LDA predicts that a sheet of GeInSbTe4 (on the lattice of GeBiSbTe4) (remark: doubtful) has a CBM depth below vacuum of 5.11 eV.
PBEsol predicts that Al4P2AsSb [Cm] has a lowest zone-centre optic mode frequency (negative when imaginary) of 59.64 cm-1.
PBE gives HfO6SnSrZr [R3m] (-1.5% (0001) biaxial strain, out-of-plane dimension fixed) an average nearest-neighbor distance of 2.115 Å, a distance from hafnium to the closest atom in its first coordination shell of 1.992 Å and a longest Hf–neighbour distance in the first coordination sphere of 2.169 Å.
PET-MAD-S 1.6 (machine-learned potential) gives ordered Rb0.5Li0.5TaO3 [Amm2] (under biaxial strain of -1% in the (001) plane) an E(ε) − E(0) of 2.792 meV atom⁻¹ and an average of the two in-plane principal stresses (tension taken as positive) of -3.545 GPa.